r²SCAN+rVV10 predicts that the reaction SiH4(g) + H* → SiH3* + H2(g) (exchange with a surface group; the molecule's Si atom gives one of its own H atoms to the leaving group, and takes the surface's) at a surface Si atom on H-terminated Si(001)-(2×1) under +3.0% biaxial strain (slab model with a 2.51 nm² lateral cell) has a d(Si–Si) at the TS (bond formed) of 3.53 Å, a R(Si-H) in the transition-state geometry, new bond of 2.64 Å, a d(H–H) at the TS (bond formed) of 1.15 Å, a TS bond length r(Si–H), shortest of 3 bonds broken in the reaction of 1.50 Å, a length of the longest of 3 scissile Si–H bonds in the TS geometry of 1.64 Å and a lower bound on ν_imag at the transition state of 1081 cm⁻¹.